DFT results

Calculations on gaseous Ge(GeH3)Cl3 with PBE0-D3(BJ) yield a Ge-Ge distance (centre to ligand) of 2.415 Å, a R(Ge-Cl), central atom-ligand of 2.142 Å, an IAO atomic charge at the Ge centre of 0.79 e and an atoms-in-molecules (AIM) charge of the central Ge atom of 1.39 e.